Simulation summary

AlCo3Y3 [Cmcm], (001) surface, terminated by YCo over Y and, on the other side, terminated by Y over Co by DFT-r2SCAN -> mean surface energy γ 1.32 J/m^2, azimuthally averaged mean surface stress (tensile > 0) 0.8 N/m
Cu2GaAlO4 [P-3m1], Mg on Cu's site, in the growth that favours it most by r²SCAN with HSE06 band edges -> E_f(q = +1, EF = E_VBM) 1.47 eV, E_f(q = 0, EF = E_VBM) 3.92 eV, E_f(q = -1, EF = E_VBM) 7.47 eV
β-Si3N4 [P6_3/m], pair made of Ge substituting for Si and Ge substituting for Si (GeSi–GeSi) by DFT-r2SCAN -> metastable trap level Et − Ev (0/-) 4.83 eV, metastable trap level Et − Ev (-/2-) 3.07 eV
Sc2SrS4 [Pnma], (100) surface, terminated by Sr over S, from the bulk band edges by DFT-r2SCAN -> valence band maximum below the vacuum level 4.75 eV
TaPtBaO6 [P312], (0001) surface, terminated by half a layer of Ba over 3 O by DFT-r2SCAN -> vacuum work function 3.69 eV
orthorhombic Si2N2O, interstitial P diffusion, singly positive by DFT-HSE06 (remark: this method missed its lab check) -> migration barrier along [0 0 1] 0.97 eV
Pt3Ba8P [R-3m], (10-17) surface, terminated by 2 Ba over 2 Ba and, on the other side, terminated by 2 Ba over PtP and 2 Ba by r²SCAN+rVV10 -> mean surface energy γ 0.43 J/m^2, azimuthally averaged mean surface stress (tensile > 0) 0.1 N/m
BaZnGa2Si [Imm2], (001) surface, ending in half a plane of Ba over Ga by DFT-r2SCAN -> vacuum work function 2.22 eV
ZnCu2SiSe3S [Cm], (110) surface, terminated by half a layer of Se over Zn, from the bulk band edges by DFT-HSE06 -> EA 3.89 eV
HfO2 [Pca21], O vacancy by PBE0 -> trap level Et − Ev (2+/+) 4.11 eV, trap level Et − Ev (+/0) 4.26 eV, trap level Et − Ev (0/-) 5.73 eV, trap level Et − Ev (-/2-) 5.92 eV
ZnAu5Ca [I-4m2], (101) surface, terminated by Zn over 2 Au and, on the other side, terminated by Ca over Au by DFT-r2SCAN -> mean surface energy γ 0.98 J/m^2, azimuthally averaged mean surface stress (tensile > 0) 0.9 N/m
AlPtHf [P-62m], (11-21) surface, terminated by PtAl over Hf by DFT-r2SCAN -> vacuum work function 4.41 eV